Calculated properties

| compound | space group | method | remark | energy relative to the I4/m order [meV/atom] |
|---|---|---|---|---|
| Ca2HfTiO6 | P4/mcc | rSCAN | doubtful: it includes the strain energy of another functional's geometry | 10.25 |
| Sr2CrTaO6 | P4/mbm | DFT-HSE06 | not the ground state; doubtful: it includes the strain energy of another functional's geometry | 36.11 |